Simulation summary

Compound, Space group, Method, Isotropic aggregate V_P [km s⁻¹], Transverse acoustic velocity v_T in polycrystalline form [km s⁻¹], Debye temperature from elastic constants [K], experiment
VCoSi, F-43m, PET-OMat-S (machine-learned potential), 7.436, 4.082, 572.2, -
rock-salt GaAs, -, DFT (r2SCAN), 4.476, 2.216, 277.7, "GaAs (F-43m): longitudinal speed of sound = 5.24 km/s, transverse speed of sound = 3.35 km/s (single crystal, 300 K, piezoelectrically active shear mode); GaAs (cubic, F-43m): Debye temperature = 344 K"
Al8As7Sb, Pm, DFT (PBEsol), 5.578, 3.101, 358.2, -
La2CuTiO6, Fm-3m, MACE-MPA-0 (machine-learned potential), 6.175, 2.774, 403.9, -